KAg2YBr6 [#146]; r2SCAN+rVV10; hole mass (in the ab plane) 1.7 m_e; hole mass (along c) 0.95 m_e
KNa2Sn2Br7 [#44]; r2SCAN+rVV10; energy above hull 60 meV/atom; cohesive energy 3.01 eV/atom; density 3.69 g/cm³; formation energy with spin-orbit coupling -1.296 eV/atom